First-principles data

defect complex of an oxygen vacancy and an added fluorine atom near the a-HfO₂/a-SiO₂ heterointerface, z = 2.0 Å into amorphous HfO₂, with z = 0 at interface 1 by DFT (r2SCAN) (remark: one site in one model; the defect moves or rebonds away from this site; a lower structure may be missing; not checked against measurements) → EB, positive when bound, relative to interstitial F 4.7 Å deep in amorphous HfO₂, EF = E_VBM of amorphous HfO₂ 1.86 eV, fluorine binding energy with respect to interstitial F 4.7 Å into amorphous HfO₂ (positive = bound), Fermi level in the middle of the amorphous HfO₂ band gap 1.86 eV
W diffusion along the Σ5 (001) twist grain boundary in bcc Mo by DFT (PBEsol) (remark: the same calculation in r2SCAN missed its lab check) → energy of the segregated solute minus that at its most stable site in bulk Mo 0.03 eV